Calculated properties

r2SCAN+rVV10 predicts that atomic Cl adsorbed on dried amorphous SiO2, with strained, exposed Si and 1.4 free OH per nm² (coverage 0.69 per nm²) (remark: this method missed its lab check; one small patch, and a learned potential made the glass; the surface is metastable, as it has a lower form) has an adsorption energy (negative if bound) of -1.11 eV and an adsorption energy (against half a free Cl2 molecule) of 0.20 eV.
r2SCAN+rVV10//rev-vdW-DF2 predicts that O2 adsorbed on the Ru (10-15) facet (remark: the same calculation in rev-vdW-DF2 missed its lab check; some starts fell apart, so it may be short-lived) has an adsorption energy (negative if bound) of -2.80 eV and a formation energy (against H2O(g) and H2(g)) of 2.17 eV.
r2SCAN+rVV10 gives (3-aminopropyl)triethoxysilane adsorbed on bare RuO2(110) (coverage 0.85 per nm², intact) (remark: this method missed its lab check; the slab's magnetism is unchecked; the slab's magnetism is probably much exaggerated; at best metastable, as a reacted form is lower in r2SCAN+rVV10) an adsorption energy (negative if bound) of -4.02 eV.
rev-vdW-DF2//r2SCAN+rVV10 gives (benzene)(1,3-cyclohexadiene)ruthenium adsorbed on hydroxylated monoclinic HfO2(-111), with 2.3 terminal OH and 2.3 bridging OH per nm² (coverage 0.76 per nm², intact) (remark: not checked against measurements) an adsorption energy (negative if bound) of -0.72 eV.
RPA@PBEsol//r2SCAN+rVV10 predicts that GaMe3 adsorbed on amorphous Al2O3 with 7.2 OH per nm² (molecular adsorption, coverage 0.90 nm⁻²) (remark: not checked against measurements; one small patch, and a learned potential made the glass; the surface is metastable, as it has a lower form; a bond of the surface opens) has an adsorption energy (negative if bound) of -1.10 eV.
HSE06-D3//r2SCAN+rVV10 predicts that SiMe3Cl adsorbed on Si(100)-(2×1), with one F on each dimer atom (molecular adsorption, coverage 0.85 nm⁻²) (remark: not checked against measurements) has an adsorption energy (negative if bound) of -0.54 eV.
optB88-vdW//rev-vdW-DF2 gives MoO2(acac)2 adsorbed on Mo(110) precovered with 24.0 B per nm² (1.75 nm² cell, acac: acetylacetonate) (remark: the same calculation in rev-vdW-DF2 missed its lab check on clean surfaces; a ligand has nearly left the adsorbed molecule; the search may have missed a lower arrangement of the layer) an adsorption energy (negative if bound) of -3.16 eV.